{"formula": "Ag3 Ba2 Mg1 Zn4", "sg": "P-4m2, No. 115", "xc": "HSEsol", "electronic density of states near the Fermi level (within about 0.4 eV) [states/eV per atom]": 0.499}
{"formula": "Ga1 Sb1 Sn2", "sg": "I-42d, No. 122", "xc": "r2SCAN meta-GGA", "electronic density of states near the Fermi level (within about 0.2 eV) [states/eV per atom]": 0.019}
{"formula": "In2 Mn1 S6 Zr2", "sg": "C2/m, No. 12", "xc": "MS1", "remark": "not the ground state", "largest atomic spin magnetic moment [μ_B]": 4.393}
{"formula": "Al3 C4 Fe1 La4 N4", "sg": "I-42m, No. 121", "xc": "DFT (PBEsol)", "total magnetic moment per atom [μB/atom]": 0.09}
{"formula": "Cu3 F1 S3 Te1", "sg": "R3m, No. 160", "case": "neutral Cu self-interstitial (Cu_i), 32-atom supercell", "xc": "r2SCAN meta-GGA", "calculated electronic gap between occupied and empty levels [eV]": 0.000}
{"formula": "Ge2 Ir1 Ti2 (1 0 0)", "sg": "P4/mnc, No. 128", "case": "6.4 Å slab", "xc": "HSE06 hybrid DFT", "calculated band gap [eV]": 0.00}
{"formula": "Cr3C2", "sg": "Cmcm", "case": "(110) surface, 5.3 Å film", "xc": "DFT (PBEsol)", "calculated band gap [eV]": 0.00, "measured": "bulk Cr3C2 (Pnma): band gap 0 eV (metallic, no gap)"}
{"formula": "Al2 Co3 Cu1", "sg": "P3m1, No. 156", "xc": "PET-OMat-S (machine-learned potential)", "lowest ω_opt(Γ) (< 0 if imaginary) [cm^-1]": 68.70}
{"formula": "Mn1 Nb8", "sg": "I4/mmm, No. 139", "xc": "DFT (PBEsol)", "lowest ω_opt(Γ) (< 0 if imaginary) [cm^-1]": 101.7}
{"formula": "Al2 Fe1 Rh3 (1 0 1)", "sg": "P4/mmm, No. 123", "case": "11.2 Å slab", "xc": "DFT (PBEsol)", "electronic density of states near the Fermi level (within about 0.2 eV) [states/eV per atom]": 0.550, "spin polarization ratio near the Fermi energy [%]": -49.54, "largest atomic spin magnetic moment [μ_B]": 3.229}
{"formula": "As1 Ga7 P6", "sg": "R3, No. 146", "case": "substitutional Cd impurity at the Ga site (CdGa) (site 3 of 3), 1 out of 14", "xc": "r²SCAN+D3(BJ)", "ΔE_sub [eV]": 1.76}
{"formula": "ordered WS0.25Te1.75", "sg": "Cm, No. 8", "case": "neutral Te-on-W antisite defect (TeW) (site 3 of 4), 24-atom supercell", "xc": "rev-vdW-DF2", "calculated electronic gap between occupied and empty levels [eV]": 0.000}
{"formula": "MgSc2Ni", "sg": "P4/mmm", "case": "neutral Sc vacancy, 32-atom cell", "xc": "HISS", "electronic density of states near the Fermi level (within about 0.4 eV) [states/eV per atom]": 0.484}
{"formula": "ordered K0.5Rb0.5CaAs", "sg": "P4mm, No. 99", "xc": "r2SCAN meta-GGA", "onset of the high-absorption region (α ≥ 10/μm) [eV]": 2.557, "R(589 nm) [%]": 24.07, "n(589 nm)": 2.925, "extinction coefficient at 589 nm": 0.054, "n(193 nm)": 0.820, "extinction coefficient at 193 nm": 1.189}
{"formula": "NbVW2", "sg": "F-43m", "case": "neutral Nb-on-W antisite (next to 4 V and 4 W), 32-atom cell", "xc": "BLYP", "electronic density of states near the Fermi level (within about 0.4 eV) [states/eV per atom]": 0.872}
{"formula": "Fe1 Mn2 Ni4 Pd4 Pt1", "sg": "P1, No. 1", "xc": "r2SCAN meta-GGA", "ρ_calc [g cm⁻³]": 10.69, "average nearest-neighbour interatomic distance [Å]": 2.580, "a [Å]": 5.314, "b-axis length [Å]": 5.332, "c [Å]": 6.458, "average distance from Ni to its 12 nearest neighbors [Å]": 2.641}